Cl-covered Si(001)-2×1, reaction Si2H6(g) + Cl* → SiH3* + SiH3Cl(g) (exchange with a surface group; the two bonds swap partners) at a surface Si atom, 2.36 nm² cell / HSE06-D3(BJ)//r2SCAN+rVV10 (remark: not checked against measurements) / adsorption energy before reaction (negative if bound): -0.29 eV / reaction energy (from the separated reactants to the separated products): -0.37 eV / reaction energy (from the separated reactants to the adsorbed products, before desorption): -0.31 eV
O at an interstitial site in amorphous In-Zn oxide (In:Zn = 1:3 at. ratio), site whose q = 0 optimized structure is a peroxide, cation distances 1.95 Å (Zn) and 2.21 Å (In) for one O, 1.95 and 2.06 Å (both Zn) for the other / HSE06 (relaxed in HSE06) (remark: a learned potential made the glass; not checked against measurements, and a related check on crystals missed; one site in one model; includes a lasting rearrangement of the glass) / transition level below conduction band (0/-1): -0.39 eV / transition level below conduction band (-1/-2): 1.06 eV / transition level above valence band (0/-2): 1.78 eV / transition level above valence band (0/-1): 2.51 eV / transition level above valence band (-1/-2): 1.06 eV